Calculated properties

formula  space group  system  functional  remark  substitution energy E_sub [eV]
tetragonal NiGe (nickel germanide)  P4/nmm  substitutional Cu impurity at the Ni site, 1 in 16  r2SCAN+rVV10  doubtful: it includes the strain energy of another functional's geometry  1.02
YScPd  Pnma  Au substituting for Pd, 1 in 8  r2SCAN+rVV10  doubtful: it includes the strain energy of another functional's geometry  -0.21
In  I4/mmm  Li substituting for In, 1 in 32  TM  doubtful: it includes the strain energy of another functional's geometry  -0.41
BaZnSn  P63/mmc  Ga substituting for Zn, 1 in 8  r2SCAN  -  -0.06
monoclinic Hf3TiO8 (hafnium titanium oxide)  Pm  substitutional P impurity at the O site (site 4 of 8), 1 in 32  r2SCAN  doubtful: two programs disagree under PBEsol  7.49
L12 Ni3Fe  -  substitutional Ru impurity at the Fe site, 1 in 8  r2SCAN  -  0.92
TiV2  Fd-3m  W substituting for Ti, 1 in 8  WC  doubtful: it includes the strain energy of another functional's geometry  -0.64
tetragonal intermetallic RuIr2Co  I-4m2  substitutional Ag impurity at the Ir site (site 1 of 2), 1 in 16  PET-OMat-S (machine-learned potential)  -  1.94
thortveitite (Sc2Si2O7)  C2/m  V substituting for Si, 1 in 8  BEEF-vdW  doubtful: it includes the strain energy of another functional's geometry  1.89
cubic intermetallic TiNbFe4  F-43m  substitutional Co impurity at the Fe site, 1 in 16  PBEsol  -  -0.02
monoclinic Ga2Si2O7  P21/c  substitutional Al impurity at the Ga site, 1 in 8  PBEsol  -  -2.85
γ′-TaCo3  -  substitutional Sb impurity at the Ta site, 1 in 8  r2SCAN  -  1.56
triclinic ZrTiTe3 (zirconium titanium telluride)  P-1  substitutional Se impurity at the Te site (4-fold site), 1 in 18  r2SCAN+SOC  doubtful: it includes the strain energy of another functional's geometry  -0.75
ilmenite-type MgTiO3  -  substitutional Cr impurity at the Mg site, 1 in 14  PBEsol  -  3.05
A15 Nb3Au  -  substitutional As impurity at the Nb site, 1 in 24  r2SCAN+SOC  doubtful: it includes the strain energy of another functional's geometry  0.03
trigonal intermetallic TaNiGa  P31m  substitutional Ge impurity at the Ga site, 1 in 9  HSE06  -  0.16